First-principles data

We ran r2SCAN on Si-site Al in the (112)[1-10] symmetric tilt GB of MoSi2 (C11b) (solute coverage 2.44 atoms/nm²) and found that its minimum Al-Si distance is 2.59 angstrom, its minimum Al-Mo distance is 2.65 angstrom, its aluminum solute charge by Bader partitioning is 1.89 e and its solute-induced expansion normal to the boundary (relative to the clean boundary) is 0.01 angstrom.